RuMoHf₂ [P4/mmm] was studied in DFT-LDA, where its wavenumber of the lowest-lying optical phonon at the Brillouin zone centre (negative if imaginary) equals 108.2 cm-1. Within hybrid DFT (HSE06), Al₃Rh₄Ti [P4/mmm] is found to have a wavenumber of the lowest-lying optical phonon at the Brillouin zone centre (negative if imaginary) of 132.4 cm-1. Ag₂BaSi₂ [I4/mmm] ((110) plane strained biaxially by +2%, remaining dimensions unchanged) was studied in DFT (PBEsol), where its wavenumber of the lowest-lying optical phonon at the Brillouin zone centre (negative if imaginary) equals 65.37 cm-1. NiMn [R-3m] was studied in DFT (r2SCAN), where its wavenumber of the lowest-lying optical phonon at the Brillouin zone centre (negative if imaginary) equals 86.40 cm-1. Within DFT (PBEsol), PdRb₂S₂ [Immm] is found to have a wavenumber of the lowest-lying optical phonon at the Brillouin zone centre (negative if imaginary) of 58.21 cm-1, an average ε∞ of 5.723 and a polarization-averaged long-wavelength refractive index of 2.392. PbHfSr₄O₈ [P2/m] was studied in DFT (PBEsol), where its wavenumber of the lowest-lying optical phonon at the Brillouin zone centre (negative if imaginary) equals 37.34 cm-1, its average ε∞ equals 4.346 and its polarization-averaged long-wavelength refractive index equals 2.085. Sc₂CS [R3m] (-1% isotropic strain within the (0001) plane) was studied in DFT (PBEsol), where its wavenumber of the lowest-lying optical phonon at the Brillouin zone centre (negative if imaginary) equals 217.3 cm-1. Within MACE-MPA-0 (machine-learned potential), GaZnAgSr [R3m] is found to have a wavenumber of the lowest-lying optical phonon at the Brillouin zone centre (negative if imaginary) of 50.85 cm-1. CsRbLi2S2 [P4mm] was studied in hybrid DFT (HSE06), where its wavenumber of the lowest-lying optical phonon at the Brillouin zone centre (negative if imaginary) equals 63.62 cm-1. D022 Al₃Nb (uniaxially strained by -1% along [100]) was studied in hybrid DFT (HSE06), where its wavenumber of the lowest-lying optical phonon at the Brillouin zone centre (negative if imaginary) equals 178.7 cm-1. W₈TaZr [P1̄] was studied in DFT (r2SCAN), where its wavenumber of the lowest-lying optical phonon at the Brillouin zone centre (negative if imaginary) equals 130.5 cm-1. Ni2In-type CoMnGe (uniaxially strained by +3% along [112̄0]) was studied in SevenNet-0 (machine-learned potential), where its wavenumber of the lowest-lying optical phonon at the Brillouin zone centre (negative if imaginary) equals -73.00 cm-1. Within DFT (r2SCAN), RbK₃S₂ [P4̄m2] (pressurized to 0.5 GPa) is found to have a wavenumber of the lowest-lying optical phonon at the Brillouin zone centre (negative if imaginary) of 71.30 cm-1. Pt₃Ru₆NbTa₂ [C2/m] was studied in DFT (PBEsol), where its wavenumber of the lowest-lying optical phonon at the Brillouin zone centre (negative if imaginary) equals 96.65 cm-1. KVCl6 [R-3] (on the lattice of RbVCl6) was studied in DFT (r2SCAN), where its wavenumber of the lowest-lying optical phonon at the Brillouin zone centre (negative if imaginary) equals 37.80 cm-1. Cs₃TeF [Pm3̄m] was studied in DFT (r2SCAN), where its wavenumber of the lowest-lying optical phonon at the Brillouin zone centre (negative if imaginary) equals 34.53 cm-1.